Calculated properties

1. MgCdHgTe3 (Cm), (010) surface, 6.9 Å film: GGA-PBEsol γ_surf 0.28 J m⁻²
2. (11-20) ordered Cd0.8Zn0.2Se surface (#160), 6.3 Å slab: GGA-PBEsol γ_surf 0.36 J m⁻²
3. (10-11) Mg4YCu2 surface (#166), 4.1 Å slab: r2SCAN+SOC (remark: doubtful: it includes the strain energy of another functional's geometry) γ_surf 1.07 J m⁻²
4. Co3B (Pnma), (100) surface, 7.6 Å film: GGA-PBEsol γ_surf 3.22 J m⁻²
5. (11-20) Ag4CuIn3 surface (#156), 7.7 Å slab: r²SCAN γ_surf 0.55 J m⁻²
6. (10-11) RhPd surface (#164), 9.1 Å slab: HSE (remark: doubtful: it includes the strain energy of another functional's geometry) γ_surf 1.83 J m⁻²
7. (1 1 0) IrGaGe2 surface (#63), 7.1 Å slab: r2SCAN+SOC γ_surf 1.25 J m⁻²
8. (0 1 0) Ba2SrReO6 surface (#12), 6.0 Å slab: r²SCAN γ_surf 0.85 J m⁻²
9. (1 0 0) SrNbIr surface (#129), 6.8 Å slab: r2SCAN+D3(BJ) γ_surf 1.62 J m⁻²
10. BaCu2P2 (I4/mmm), (100) surface, 7.9 Å film: HSE (remark: doubtful: it includes the strain energy of another functional's geometry) γ_surf 0.63 J m⁻²
11. (1 1 0) MnFe3Co surface (#44), 4.0 Å slab: r²SCAN (remark: doubtful: it includes the strain energy of another functional's geometry) γ_surf 1.97 J m⁻²
12. (1 0 0) Cs2PtH4 surface (#136), 15.2 Å slab: r²SCAN γ_surf 0.19 J m⁻²